First-principles data

- zinc-blende SiC, carbon-site manganese, charge state +1, 2 unpaired electrons, off-site Mn resembling a vacancy-interstitial pair: DFT (r2SCAN) smallest eigenvalue of the on-site force-constant matrix of Mn 8.5 eV/Å², on-site force constant of Mn along the intermediate principal axis 24.7 eV/Å², on-site spring constant k_max of manganese in the direction of greatest stiffness 24.7 eV/Å²